Computed values

* diamond cubic silicon [Fd-3m, #227], As<sub>Si</sub>-v<sub>Si</sub> pair, global-minimum configuration found for each charge state: HSE06 (remark: the spin is unsure; it may have changed its form) charge transition level ε(0/-1) relative to the VBM at -2% biaxial strain in the (001) plane, most favorable defect orientation 0.682 eV, (0/-1) charge transition level above the VBM at -1% strain under uniaxial stress along [110], most favorable defect orientation 0.719 eV